{"formula": "Sn4PtRh3Ca2", "sg": "P-4m2", "xc": "DFT (r2SCAN)", "average Ca Bader charge [e]": 1.45, "average Rh Bader charge [e]": -1.02, "average Pt Bader charge [e]": -1.08, "average Sn Bader charge [e]": 0.31}
{"formula": "In2Ba3As4", "sg": "C2/c", "xc": "r2SCAN+rVV10", "average Ba Bader charge [e]": 1.35, "average In Bader charge [e]": 0.68, "average As Bader charge [e]": -1.35}
{"formula": "Ga3Zr4Y2N3", "sg": "C2/c", "xc": "DFT (r2SCAN)", "average Y Bader charge [e]": 1.66, "average Zr Bader charge [e]": 1.55, "average Ga Bader charge [e]": -1.20, "average N Bader charge [e]": -1.96}
{"formula": "RhSrBa3O6", "sg": "R-3c", "xc": "DFT (r2SCAN)", "average Ba Bader charge [e]": 1.53, "average Sr Bader charge [e]": 1.52, "average Rh Bader charge [e]": 1.46, "average O Bader charge [e]": -1.27}
{"formula": "Al7Cu2Ce2La", "sg": "R-3m", "xc": "DFT (r2SCAN)", "average La Bader charge [e]": 1.37, "average Ce Bader charge [e]": 1.05, "average Cu Bader charge [e]": -1.57, "average Al Bader charge [e]": -0.05}
{"formula": "V2PaRbO8", "sg": "P-3m1", "xc": "DFT (r2SCAN)", "average Rb Bader charge [e]": 0.91, "average Pa Bader charge [e]": 3.08, "average V Bader charge [e]": 2.27, "average O Bader charge [e]": -1.07}
{"formula": "Au3Pd4Sc", "sg": "I4/mmm", "xc": "DFT (r2SCAN)", "average Sc Bader charge [e]": 1.69, "average Pd Bader charge [e]": -0.21, "average Au Bader charge [e]": -0.28}
{"formula": "TaBi2LiS6", "sg": "R3", "xc": "DFT (r2SCAN)", "average Li Bader charge [e]": 0.90, "average Bi Bader charge [e]": 1.43, "average Ta Bader charge [e]": 2.23, "average S Bader charge [e]": -1.00}
{"formula": "Ir2Ca3B", "sg": "C2/c", "xc": "DFT (r2SCAN)", "average Ca Bader charge [e]": 1.34, "average Ir Bader charge [e]": -1.96, "average B Bader charge [e]": -0.09}
{"formula": "Na3MnCr2O6", "sg": "C2/m", "xc": "r2SCAN+U", "average Na Bader charge [e]": 0.86, "average Mn Bader charge [e]": 1.78, "average Cr Bader charge [e]": 1.82, "average O Bader charge [e]": -1.34}
{"formula": "PbEu", "sg": "P4/mmm", "xc": "DFT (r2SCAN)", "average Eu Bader charge [e]": 1.17, "average Pb Bader charge [e]": -1.17}
{"formula": "PbCaSr2Br8", "sg": "P2/m", "xc": "r2SCAN+rVV10", "average Sr Bader charge [e]": 1.60, "average Ca Bader charge [e]": 1.58, "average Pb Bader charge [e]": 1.24, "average Br Bader charge [e]": -0.75}
{"formula": "FeLaCaO4", "sg": "I4mm", "xc": "r2SCAN+U", "average Ca Bader charge [e]": 1.59, "average La Bader charge [e]": 2.12, "average Fe Bader charge [e]": 1.87, "average O Bader charge [e]": -1.39}
{"formula": "C15H17N3O2", "sg": "P21", "xc": "r2SCAN+rVV10", "average C Bader charge [e]": 0.31, "average H Bader charge [e]": 0.06, "average O Bader charge [e]": -1.24, "average N Bader charge [e]": -1.03}
{"formula": "Zn2GaTaN4", "sg": "Pmn21", "xc": "DFT (r2SCAN)", "average Zn Bader charge [e]": 1.13, "average Ga Bader charge [e]": 1.67, "average Ta Bader charge [e]": 2.51, "average N Bader charge [e]": -1.61}
{"formula": "PtNi3LaB", "sg": "P6/mmm", "xc": "DFT (r2SCAN)", "average La Bader charge [e]": 1.49, "average Ni Bader charge [e]": -0.10, "average Pt Bader charge [e]": -0.84, "average B Bader charge [e]": -0.34}